Simulation summary

With r²SCAN, we obtain for a dilute Ir solute in C40 TaSi2 in P6422 a solution energy of Ir of -0.02 eV, an enthalpy of dissolution per Ir atom at saturation of 1.75 eV and an Ir-induced volume change per dopant atom of -4.2 Å³.
Calculations on Ir as a dilute alloying solute in FeB-type HfSi in No. 62 with r²SCAN yield a solution energy of Ir of -0.78 eV, an enthalpy of dissolution per Ir atom at saturation of 0.99 eV and an Ir-induced volume change per dopant atom of 7.1 Å³.
With r²SCAN, we obtain for a dilute Ir solute in W7Mo in Im-3m a solution energy of Ir of 0.74 eV, an enthalpy of dissolution per Ir atom at saturation of 1.40 eV and an Ir-induced volume change per dopant atom of -1.4 Å³.
Calculations on a dilute Ir solute in FeCo8 in I4/mmm with r²SCAN yield a solution energy of Ir of -0.33 eV, an enthalpy of dissolution per Ir atom at saturation of -0.33 eV and an Ir-induced volume change per dopant atom of 4.3 Å³.